First-principles data

When monoclinic ordered BiSbSe1.5S0.5Te [Cm, No. 8] is calculated with LDA, the ΔHf is -0.24 eV/atom.
We ran PBE on hexagonal TiTa2CN2 [P-6m2, No. 187] and found that its calculated band gap is 0.00 eV.